Computed values

Within BEEF-vdW, YCo<sub>2</sub>Ge<sub>2</sub> (space group No. 139) (-3% biaxial strain in the (001) plane) is found to have a lowest optical phonon at the zone centre (negative if imaginary) of 144.4 cm⁻¹. YRuGa (space group No. 189) was studied in PBEsol, where its lowest optical phonon at the zone centre (negative if imaginary) equals 64.06 cm⁻¹. Within PBEsol, Sr5Te3SSe (space group Cm) is found to have a lowest optical phonon at the zone centre (negative if imaginary) of 54.63 cm⁻¹. Cu<sub>3</sub>Co (space group No. 47) was studied in HSE06, where its lowest optical phonon at the zone centre (negative if imaginary) equals 103.8 cm⁻¹. PtNiS4 (space group P2/m) was studied in rVV10, where its lowest optical phonon at the zone centre (negative if imaginary) equals 136.1 cm⁻¹. SrRbH₂F (space group P4/mmm, No. 123) was studied in LDA, where its lowest optical phonon at the zone centre (negative if imaginary) equals -114.2 cm⁻¹, its mean electronic relative permittivity equals 2.917, its long-wavelength refractive index (mean over directions) equals 1.708 and its birefringence (extraordinary less ordinary index) equals -0.049. RbCsCd<sub>2</sub>As<sub>2</sub> (space group No. 164) was studied in r2SCAN, where its lowest optical phonon at the zone centre (negative if imaginary) equals 37.70 cm⁻¹. Within PBEsol, W<sub>3</sub>GeSi<sub>2</sub> (space group No. 123) is found to have a lowest optical phonon at the zone centre (negative if imaginary) of 39.43 cm⁻¹. BaPb<sub>2</sub> (space group No. 164) was studied in HSE06, where its lowest optical phonon at the zone centre (negative if imaginary) equals 74.27 cm⁻¹. Within PET-MAD-S 1.6 (machine-learned potential), MgZr2Ti (space group P4/mmm) is found to have a lowest optical phonon at the zone centre (negative if imaginary) of 98.84 cm⁻¹. Within r2SCAN, CdHgO2 (space group I-42d) is found to have a lowest optical phonon at the zone centre (negative if imaginary) of 34.12 cm⁻¹. In<sub>2</sub>SnSTe<sub>2</sub> (space group No. 156) was studied in HSE06, where its lowest optical phonon at the zone centre (negative if imaginary) equals 39.00 cm⁻¹. ZrGe2O6 (space group Cm) was studied in rigid-ion Morse (force field) (remark: doubtful), where its lowest optical phonon at the zone centre (negative if imaginary) equals 181.8 cm⁻¹. Cs<sub>3</sub>O<sub>4</sub>F (space group No. 139) was studied in HSE06, where its lowest optical phonon at the zone centre (negative if imaginary) equals -116.0 cm⁻¹. Within PBEsol, In4AlPAs4 (space group Imm2) (+3% uniaxial strain along [100]) is found to have a lowest optical phonon at the zone centre (negative if imaginary) of 44.74 cm⁻¹. Within SevenNet-0 (machine-learned potential), VMoC<sub>2</sub> (space group No. 160) is found to have a lowest optical phonon at the zone centre (negative if imaginary) of 84.44 cm⁻¹. Within PET-OMat-S (machine-learned potential), SrLaPd<sub>2</sub>Sb<sub>2</sub> (space group No. 164) is found to have a lowest optical phonon at the zone centre (negative if imaginary) of 46.38 cm⁻¹. CdSbP (space group C2) (+0.5% uniaxial strain along [100]) was studied in HSE06, where its lowest optical phonon at the zone centre (negative if imaginary) equals 50.75 cm⁻¹. Within PBEsol, RbScPH (space group No. 186) is found to have a lowest optical phonon at the zone centre (negative if imaginary) of 51.36 cm⁻¹, a mean electronic relative permittivity of 5.138, a long-wavelength refractive index (mean over directions) of 2.267 and a birefringence (extraordinary less ordinary index) of -0.414. K<sub>4</sub>ZnSb<sub>2</sub> (space group No. 166) was studied in PET-OMAD-S (machine-learned potential), where its lowest optical phonon at the zone centre (negative if imaginary) equals 20.24 cm⁻¹, its mean lattice thermal conductivity at 300 K equals 0.672 W/(m K), its lattice thermal conductivity across the c axis at 300 K equals 0.717 W/(m K), its lattice thermal conductivity along the c axis at 300 K equals 0.583 W/(m K) and its mean lattice thermal conductivity at 300 K with a single isotope of each element equals 0.673 W/(m K). Within PBEsol, Cs<sub>2</sub>KZrOCl<sub>5</sub> (space group No. 107) is found to have a lowest optical phonon at the zone centre (negative if imaginary) of -44.09 cm⁻¹, a mean electronic relative permittivity of 2.830, a long-wavelength refractive index (mean over directions) of 1.682 and a birefringence (extraordinary less ordinary index) of -0.013. Within SevenNet-0 (machine-learned potential), the dysprosium ruthenium phosphide DyRu₂P₂ (space group I4/mmm, No. 139) is found to have a lowest optical phonon at the zone centre (negative if imaginary) of 28.10 cm⁻¹. HfTiOS (space group No. 186) was studied in PBEsol, where its lowest optical phonon at the zone centre (negative if imaginary) equals 73.31 cm⁻¹. CrAg5 (space group Cmmm) was studied in PET-OMat-S (machine-learned potential), where its lowest optical phonon at the zone centre (negative if imaginary) equals 88.04 cm⁻¹.